| Compound | Symmetry | Theory | Remark | E_mix (ref. IrGe and IrPb, both Pnma) [meV atom⁻¹] |
|---|---|---|---|---|
| Ir4Pb3Ge | Pmm2 | PBEsol | doubtful: the cell and its end members may not have kept one structure | 56.33 |